Simulation summary

Compound; System; Method; Remark; Result
amorphous SiO2 slab bearing 4.1 OH per square nanometer of surface; "band of the Si-O stretch of OH bonded to Si (mixed with the bend of OH bonded to Si; motion of the slab's own bonds; the higher in wavenumber of 2 such; one mode per cell) at the reacting site after the step O-H* + SiMe3(OEt) → O-SiMe2(OEt)* + CH4, 1.5 nm² per periodic cell"; DFT-PBEsol; "not checked against measurements; one small patch, and a learned potential made the glass; the product may have lower forms; rough, from few k-points"; IR intensity per cell summed over both in-plane directions 12 km/mol
bare, unpassivated (001) surface of the monoclinic polymorph of HfO2; "surface O atom (bonded to 4 Hf; 2.9 Å below the adsorbate-free surface's top heavy atom) beside reacted B2H6 (split into BH2 (on Hf and O) and BH4 (on Hf)), surface concentration Γ = 0.95 nm⁻²"; PBEsol ΔSCF on r2SCAN+rVV10 geometries; "its lab check passed, but had no case like this; the surface is metastable, as it has a lower form; other products may be lower"; "O 1s core ionization energy (relative to the vacuum level of the surface with no adsorbate, calibrated using one experimental peak) 536.02 eV; ΔBE(O 1s) vs. the substrate peak -0.16 eV"